DFT results

## C12H28Cl2CuN4O10 (P-1)
r²SCAN+rVV10 shifted to the HSE06 gap results
refractive index at 589 nm for light polarized at 23° to a: 1.62
589 nm refractive index along an indicatrix axis inclined at 38° to b: 1.63
refractive index (589 nm, 42° from c): 1.66

## FePd8In2 (Immm)
r2SCAN meta-GGA results
formation enthalpy: -0.32 eV atom⁻¹